Simulation summary

Bi₄CaO₉(110) (P2/c) | r2SCAN+rVV10 | surface energy: 0.8 J/m²
NbI₃Cl(010) (C2/m) | r2SCAN+rVV10 | surface energy: 0.2 J/m²